DFT results

r2SCAN ΔSCF run on amorphous InGaZnO4 cooled from the melt at 3 K/ps, In atom (neighbours O at 2.08, 2.12, 2.22 and 2.55 Å; H at 1.73 Å; nearest metal Zn at 3.09 Å; 1.73 Å from the defect) at an O vacancy holding two H (charge 0; as two H on metals; the missing O was bonded to 1 In, 1 Ga and 1 Zn; nearest metals Zn at 2.1 Å, In at 2.1 Å, Zn at 2.7 Å, Ga at 3.0 Å and Ga at 3.1 Å) (remark: not checked against measurements; a learned potential made the glass) finished: core-level In 3d binding-energy shift (relative to its element's mean in the defect-free film) = 0.00 eV